{"compound": "HfZrTi₄Mo₂C₆", "space_group": "Pm, monoclinic", "method": "PET-OMat-S (machine-learned potential)", "formation enthalpy [eV/atom]": -0.61}
{"compound": "MnPt₂Sb", "space_group": "I4/mmm, tetragonal", "method": "PBEsol", "lowest zone-center optical phonon frequency (negative if imaginary) [1/cm]": 66.00}
{"compound": "La₂Pd₃CuSi₄", "space_group": "P-4m2, tetragonal", "method": "PBEsol+DMFT", "max. long-lived d moment (PM state) [Bohr magnetons]": 0.000, "largest instantaneous d-electron local moment [Bohr magnetons]": 0.788, "quasiparticle mass enhancement": 1.004}
{"compound": "AgCuO", "space_group": "P2₁/m, monoclinic", "method": "PBEsol", "formation enthalpy [eV/atom]": -0.24}
{"compound": "NbRu₂CoAl₂", "space_group": "Pmma, orthorhombic", "method": "AM05", "net spin moment [μB/atom]": 0.00}
{"compound": "zinc(II) sulfide", "space_group": "P6₃mc, hexagonal", "system": "under uniaxial strain of -1.2% in the [11-20] direction", "method": "r2SCAN", "a-axis lattice constant [Å]": 3.811, "c-axis length [Å]": 43.64, "mass per unit volume [g/cc]": 4.162, "mean NN distance [Å]": 2.325, "shortest S nearest-neighbour distance [Å]": 2.325, "largest S–ligand distance in the first coordination shell [Å]": 2.336, "measured": "unstrained ZnS (α, hexagonal, P63mc): density = 3.98 g/cm³"}
{"compound": "Sc₂Al₃BN₆", "space_group": "R3, rhombohedral", "method": "PBEsol", "mass per unit volume [g/cc]": 3.475, "mean NN distance [Å]": 1.804, "a-axis lattice constant [Å]": 5.479, "c-axis length [Å]": 14.65, "Sc-site bond length averaged over the 4 nearest neighbours [Å]": 2.083}
{"compound": "La₅Ge₄", "space_group": "C2/m, monoclinic", "method": "HISS", "calculated band gap Eg [eV]": 0.00}
{"compound": "Sr₄Li₃AgTe₄F₄", "space_group": "I-42m, tetragonal", "system": "under uniaxial strain of -3% in the [110] direction", "method": "HSE06", "calculated band gap Eg [eV]": 3.15}
{"compound": "C₁₃H₁₀P₄O₅", "space_group": "C2, monoclinic", "method": "r2SCAN+D3(BJ)", "electron band mass [m_e]": 2.70}
{"compound": "In₂AlAs₃", "space_group": "Cmcm, orthorhombic", "method": "r2SCAN", "average DOS within approximately ±0.4 eV of the Fermi level [states/eV per atom]": 0.436}
{"compound": "cupric chloride", "system": "free-standing 2D crystal, uniaxial ΔL/L0 = +1.2% along the in-plane direction orthogonal to a shortest lattice vector", "method": "HSE03", "net spin moment [μB/atom]": 0.33}